## zincblende Si0.5Sn0.5, neutral tin self-interstitial (Sn_i), 32-atom supercell, Sn-rich conditions
RPBE results
remark: doubtful: it includes the strain energy of another functional's geometry
formation energy E_f: 3.9 eV

## YC6 [P6_3/mmc, no. 194], neutral carbon-site vacancy (VC), 42-atom supercell, C-rich conditions
DFT-PBEsol results
formation energy E_f: 2.3 eV

## ordered Si0.5Ge0.375Sn0.125 [P3m1, no. 156], neutral germanium self-interstitial (Ge_i), 32-atom supercell, elemental reference states
MACE-MPA-0 (machine-learned potential) results
formation energy E_f: 2.0 eV

## In5GaTe2Se4 [P3m1], neutral Ga-on-Te antisite (site 2 of 2), 36-atom cell, from the pure elements
PBE+D3(BJ) results
formation energy E_f: 1.8 eV